First-principles data

DFT (r2SCAN) run on CaAlSiH (P3m1), window: 350 550 finished: wavenumber of the most intense Raman band in the 350–550 cm⁻¹ region = 444 cm⁻¹, absolute Raman efficiency of the dominant line in the 350–550 cm⁻¹ window = 52.8 10⁻⁹ per cm and steradian, total Raman efficiency S_tot in the 350–550 cm⁻¹ window without LO lines = 52.8 10⁻⁹ per cm and steradian, area of the most intense Raman band in the 350–550 cm⁻¹ range as a percentage of the full-spectrum area = 1 %, highest zone-centre vibrational wavenumber excluding the longitudinal-optical (LO) shift = 1307 cm⁻¹